Q: What does PBEsol+D3(BJ) give for half-Heusler MgCuSb [F-43m, no. 216] ((001) in-plane biaxial strain of -1.5%)?
A: The density of states N(E) averaged over approximately E_F ± 0.2 eV is 0.129 states/eV per atom and the energy relative to the unstrained structure is 4.387 meV/atom.

Task: estimate the HSE06+D3(BJ) result for Si3GeO8 [I-42m, no. 121].
Answer: calculated bandgap 5.88 eV

Q: What does HSE03 give for HgGa2S2Se2 [P1]?
A: The m_e* is 0.18 m0.

Q: What does rev-vdW-DF2 give for CdTe [Pnma, no. 62] (cell parameters taken from HgTe)?
A: The bulk modulus is 21 GPa.
Experimentally, unstrained CdTe (zincblende, F-43m) has a bulk modulus of 42 GPa.

Q: What does DFT-HSE06 give for BaCaMg4Bi4 [Cmmm, no. 65]?
A: The volume per atom is 31.0 Å^3/atom.

Task: estimate the DFT (LDA) result for FeAu2In [Pmmm, no. 47] (remark: doubtful).
Answer: magnetocrystalline anisotropy K per atom (K > 0 for an easy axis) 0.249 meV/atom

Task: estimate the DFT-HSE06 result for Pd8Cu [I4/mmm, no. 139].
Answer: calculated bandgap 0.00 eV

Task: estimate the B3PW91 result for Sn4Se3SC4N4F4 [Pm, no. 6] ((001) in-plane biaxial strain of +0.75%).
Answer: calculated bandgap 3.69 eV

Task: estimate the r2SCAN+rVV10 result for SnBiTe3 [P21/m].
Answer: E_f -0.23 eV/atom

Task: estimate the DFT (LDA) result for PbMn2N3 [Cmcm] (remark: doubtful: it includes the strain energy of another functional's geometry).
Answer: E_f -0.32 eV/atom

Q: What does r2SCAN+D3(BJ) give for In4Te2SeS [R3m, no. 160] ((0001) in-plane biaxial strain of +2.25%)?
A: The volume per atom is 32.4 Å^3/atom.

Task: estimate the PET-OMat-S (machine-learned potential) result for Ti4Co3IrSb4 [P-43m, no. 215].
Answer: Hill-averaged shear modulus G_H 69.81 GPa, Hill-averaged Young's modulus 178.2 GPa, c11 237.8 GPa, c12 80.60 GPa, c44 64.51 GPa and ν_H 0.277